DFT results

| compound | space group | case | functional | distance from H to its farthest first-shell neighbor [Å] | perpendicular strain ε⊥ along the (100) normal [%] |
|---|---|---|---|---|---|
| C2H10N2O5 | P21212 | +2.4% biaxial strain in the (100) plane | HSE06+D3 | 1.037 | -1.651 |